Calculated properties

At the AM05 level, a neutral Pb vacancy (site 2 of 2) in Mg2Pb3S5 in C2/m (40-atom cell) shows a calculated largest E$_{g}$ near the Fermi energy of 0.428 eV and a calculated gap between the highest occupied and lowest unoccupied levels of 0.000 eV.
According to TM, the (110) surface of Sc3BiTe2 in I4/mmm (5.8 Å film) has a density of states within about 0.2 eV of the Fermi energy of 0.794 states/eV per atom.
According to OFR2, pyrochlore Lu2Ti2O7 in Fd-3m (remark: doubtful: it includes the strain energy of another functional's geometry) has a formation energy of -3.44 eV atom⁻¹.
At the DFT-r2SCAN level, Hf6RuGa2 in P-62m shows a density of states within about 0.4 eV of the Fermi energy of 0.900 states/eV per atom.
At the BEEF-vdW level, a (110) slab of WIr$_{3}$Co$_{2}$ (ca. 8 Å thick, in the ordered crystal's own setting) shows a workfunction of 5.03 eV.
According to optB86b-vdW, MnCu$_{3}$N in #221 has a density of states within about 0.4 eV of the Fermi energy of 0.680 states/eV per atom, a degree of spin polarisation around E$_{F}$ of -50.14 % and a highest spin magnetic moment among all atomic sites of 3.732 μ_B.
According to DFT-r2SCAN, the (100) surface of Mg2TaN3 in Cmc21 (10.1 Å film) has a surface formation energy of 1.33 J/m2.
At the r²SCAN+SOC level, a neutral Rh vacancy in RhPd3 in Pm-3m (32-atom cell, Rh-rich) shows an E$_{f}$ of 0.97 eV.
At the DFT-HSE06 level, an antimony substitutional on silicon in andalusite (Al$_{2}$SiO$_{5}$) (sublattice concentration 1/4) (remark: doubtful: differences from other cells or methods may come from unequal k-meshes, smearings or other settings) shows a highest spin magnetic moment among all atomic sites of 0.164 μ_B.
At the DFT-HSE06 level, the (100) surface of Cu2ZnAl2 in Pmmn (6.1 Å film) shows a density of states within about 0.2 eV of the Fermi energy of 0.290 states/eV per atom.
At the DFT-PBEsol level, KScRu2O6 in Imm2 (remark: doubtful) shows a bulk modulus B of 194 GPa.
According to DFT-HSE06, RhPt$_{2}$(001) surface in #141 (5.8 Å slab) (remark: doubtful: it includes the strain energy of another functional's geometry) has a surface formation energy of 2.35 J/m2.